First-principles data

ErIrSi (Pnma) was studied in r²SCAN, where its formation energy equals -1.19 eV per atom. Ba₃Fe₂O₈Sc (P2/c) was studied in r2SCAN+U, where its formation energy equals -2.64 eV per atom. Within r²SCAN, Hf₂S₂Se (Immm) is found to have a formation energy of -1.59 eV per atom. Rh₈Ru (I4/mmm) was studied in r²SCAN, where its formation energy equals 0.00 eV per atom. CoGeO₆Y₂ (P2₁/c) was studied in r2SCAN+U, where its formation energy equals -2.86 eV per atom. Within r2SCAN+rVV10, FrNa2P (Pmmn) is found to have a formation energy of -0.40 eV per atom. C8H8Cl2CuN4O8 (C2/c) was studied in r2SCAN+rVV10, where its formation energy equals -0.06 eV per atom. Within r2SCAN+rVV10, Cs2CaMgSb2 (P-4m2) is found to have a formation energy of -0.89 eV per atom.